DFT results

Compound & Space group & Case & Method & Median energy of optical excitations [eV] \\
\hline
RhAsS & P213 & - & HSE06+BSE & 3.688 \\
beta-MgMoO4 & - & - & DFT (r2SCAN) & 7.866 \\
ZrTeSe4 & P2/m, No. 10 & Hf_Zr, 1 in 4 & DFT (LDA) & 2.289 \\
VS2H & R3m, No. 160 & - & HSE06+BSE & 3.761 \\
ScGa3Al2N6 & P2, No. 3 & - & DFT (r2SCAN) & 7.481 \\
CuAgHgSiSe2Te2 & Aem2, No. 39 & - & DFT (LDA) & 2.771 \\
Ba2N6BrCl & Pm, No. 6 & - & RS-DDH & 10.50 \\
Sb2OS2 & Cmc21, No. 36 & - & hybrid DFT (HSE06) & 4.291 \\